{"compound": "α-cristobalite SiO2(101) with 4.9 single silanols per nm²", "system": "reaction O-SnMe3* + NH3 → O-SnMe2(NH2)* + CH4 (co-reactant's ligand exchange; following O-H* + SnMe4 → O-SnMe3* + CH4; the grafted Sn is bonded to one O of the surface), 1.63 nm² cell", "method": "rev-vdW-DF2//r²SCAN+rVV10", "remark": "r2SCAN+rVV10 missed its lab check on barriers; a higher saddle may lie on the way", "activation energy E_a measured from the adsorbed state [eV]": 1.59, "transition-state energy relative to the separated reactants [eV]": 0.94, "E_a,rev, largest minimum-to-saddle rise [eV]": 1.63}